Calculated properties

Formula & System & Theory & Remark & Result \\
\hline
c-[CCCHCH(O)CHCH]* → CCHCH(O)CHCHC* on Ru(10-15) & - & rev-vdW-DF2 & not checked against measurements & reaction energy (each species adsorbed separately) -0.10 eV \\
InGaZnO$_{4}$ in the amorphous state & Ga atom (bonded to 5 O; 2.71 Å from the defect) at an O vacancy (charge +2; the missing O was bonded to 1 In, 1 Ga and 1 Zn; nearest metals Ga at 2.3 Å, In at 2.5 Å, Zn at 2.7 Å, Ga at 2.7 Å and Ga at 3.2 Å) & HSE06 on r2SCAN geometries & such values missed their lab check; a learned potential made the glass & quadrupole coupling C_Q of ⁷¹Ga 16.8 MHz \\
non-crystalline SiO$_{2}$ with 4.1 surface OH groups per square nanometer & reaction [CH3O3S]* + HfCp(NMe2)3 → NMe2* + [CH3O3S]Hf(C5H5)(NMe2)2 (HfCp(NMe2)3 = (cyclopentadienyl)tris(dimethylamido)hafnium) at a full inhibitor layer of methanesulfonic acid (bound by MeSO3H + OH* → CH3SO3* + H2O; 3.4 per nm²), 1.45 nm² periodic slab model & ωB97M-V//r2SCAN+rVV10 & not checked against measurements; an unconfirmed saddle; one patch of a glass that a learned potential made; the slab has a lower form & transition-state energy (relative to the separated reactants) 0.28 eV; activation barrier (from the adsorbed state) 1.13 eV \\
Mo(110) (clean surface) & reaction Mo(CO)6 → Mo(CO)5* + CO* at a full inhibitor layer of trimethylamine (bound by NMe3 → C3H8N* + ½ H2; 3.3 per nm²), less one molecule per cell,, surface cell area 1.54 nm², p = 10 Pa & transition-state theory on r2SCAN+rVV10 & not checked against measurements; from a constrained structure, not a true saddle; the inhibitors move aside, over an unknown barrier; with estimated vibrations & log10 of the reverse rate constant in s⁻¹ (250 °C) 8.8; log10 of the reaction probability per collision (250 °C) 0.0 \\
gaseous VI & name: vanadium monoiodide & ωB97X-D3(BJ) & - & zero-point energy 0.017 eV; harmonic wavenumber 268 cm-1 \\
Cu(111) whose terrace holds 4.6 F atoms per nm² & etch step *CuF + *F → CuF2(g) (the Cu is an adatom, and takes F from the terrace), in-plane supercell area: 0.88 nm2 & transition-state theory on r2SCAN+rVV10 & not checked against measurements; the products lie above the transition state & log10 of the rate constant of crossing the barrier in s⁻¹ (from the start of the path, 25 °C) 9.0; log10 of the rate constant of crossing the barrier in s⁻¹ (from the start of the path, 250 °C) 10.8; log10 of the rate constant of crossing the barrier in s⁻¹ (from the start of the path, 600 °C) 11.7 \\
surface decomposition of SiCl$_{2}$* to SiCl* + Cl* on the Si termination of NbSi$_{2}$(10-12) & - & RPBE//rev-vdW-DF2 & not checked against measurements & reaction energy (each species adsorbed separately) -0.69 eV \\
MeSO3H adsorbed on Si(100)-(2×1), with one OH and one H on each dimer, and every OH on the same side of the row & coverage 0.85 per nm², reacted: split into CH4SO2 (unbound) and O (on Si), 1 S-O bond opened & r2SCAN+rVV10 & not checked against measurements; other products may be lower & reactive adsorption energy from the gas (negative if exothermic) -2.46 eV \\
single adatom of Ni on a one-layer-thick MoS$_{2}$ sheet & - & transition-state theory on r2SCAN+rVV10 & this method missed its lab check on barriers & rate per path of hopping in the easiest direction (25 °C) 0.0026 s⁻¹; rate per path of hopping in the easiest direction (100 °C) 3.1 s⁻¹; rate per path of hopping in the easiest direction (250 °C) 9900 s⁻¹; rate per path of hopping in the easiest direction (400 °C) 880000 s⁻¹ \\
amorphous Al2O3 with 7.2 OH per nm² & reaction [C5H7O2]* + MoOCl4 → Cl* + [C5H7O2]MoOCl3* at a full inhibitor layer of acetylacetone (enol) (bound by Hacac + OH* → C5H7O2* + H2O; 3.6 per nm²), 1.11 nm² cell & r2SCAN+rVV10 & not checked against measurements; a higher saddle may lie on the way; an unconfirmed saddle; one patch of a glass that a learned potential made; the adsorbed precursor is ionized, so this holds only at about one per cell; the slab has a lower form & activation barrier (from the adsorbed state) 3.12 eV \\
non-crystalline HfO$_{2}$ carrying 6.7 OH per nm² of surface & surface O atom (bonded to 3 Hf; 3.9 Å below the adsorbate-free surface's top heavy atom) beside intact adsorbed Zr(NMe2)4, adsorption density 0.84 nm⁻² & PBEsol ΔSCF on r2SCAN+rVV10 geometries & its lab check passed, but had no case like this; one small patch, and a learned potential made the glass; at best metastable, as a reacted form is lower; a bond of the surface opens & core-level O 1s binding energy (from the vacuum level of the adsorbate-free surface, calibrated to one measured line) 534.40 eV; core-level O 1s binding-energy shift (relative to the substrate's own line) -0.12 eV \\
adsorbed acac layer on Al/Co-terminated CoAl(110) & 1.6 nm² cell, acac: acetylacetonate & r2SCAN+rVV10//rev-vdW-DF2 & not checked against measurements; the energy of spin polarization is rev-vdW-DF2's; the slab's lower magnetic state isn't used & mean formation energy per adsorbate (3.1 per nm², against CH4(g), H2O(g) and H2(g)) 4.28 eV \\
diamond (carbon) & Al$_\text{C}$-H$_\text{i}$ pair, ground-state structure at each charge state q & HSE06 & the pair may not be bound & transition level above valence band (0/-1) 4.52 eV; pressure coefficient of the transition level's height above the valence band (0/-1) 18 meV/GPa; pressure coefficient of the transition level's depth below the conduction band (0/-1) -12 meV/GPa \\
amorphous In-Ga-Zn oxide (In:Ga:Zn = 1:3:2) & In atom (neighbours O at 2.04, 2.08, 2.08 and 2.14 Å; H at 2.17 Å; nearest metal Ga at 3.10 Å; 2.17 Å from the defect) at interstitial H (charge 0; as H on metal; nearest metals Zn at 1.6 Å, In at 2.2 Å, Ga at 2.5 Å, Ga at 3.1 Å and Ga at 3.2 Å) & HSE06 on r2SCAN geometries & a learned potential made the glass; the structure isn't a minimum in HSE06; this method's Ga and In couplings were 30 to 70% too small in two measured radicals; the isotropic part lacks core polarization; this form is never the stable one in HSE06 & isotropic ¹¹⁵In hyperfine coupling -90.9 MHz; principal ¹¹⁵In hyperfine value (smallest in size) -89.1 MHz; principal ¹¹⁵In hyperfine value (middle in size) -91.3 MHz; principal ¹¹⁵In hyperfine value (largest in size) -92.5 MHz \\
isolated system of one neutral tin atom and one neutral hafnium atom & lowest-lying state found, measured from the free-atom dissociation limit & scalar-relativistic CCSD(T) & not checked against measurements; lacks spin-orbit coupling, which matters here & interaction energy (1.8 Å apart) 8.627 eV; interaction energy (2 Å apart) 2.192 eV; interaction energy (2.2 Å apart) -0.808 eV; interaction energy (2.4 Å apart) -2.008 eV \\